Computed values

| Formula | Symmetry | Case | Method | Result |
|---|---|---|---|---|
| Ti₃Se₄ | #12 | at 4 GPa | DFT-PBEsol | longest Ti–neighbour distance in the first coordination sphere 2.663 Å; volumetric change -4.232 % |
| magnesium orthotitanate | #74 | -0.8% biaxial strain in the (010) plane | hybrid DFT (HSE06) | longest Ti–neighbour distance in the first coordination sphere 1.872 Å; lattice strain Δd/d0 of the (010) planes 0.522 % |